Formula  Symmetry  Functional  Long-wavelength refractive index  High-frequency dielectric constant ε∞  n at 589 nm  Long-wavelength birefringence  Birefringence at a wavelength of 589 nm  Abbe number Vd
MnUCl6  P-31c  r²SCAN+U+rVV10 shifted to the HSE06 gap  1.78  3.18  1.82  0.052  0.060  32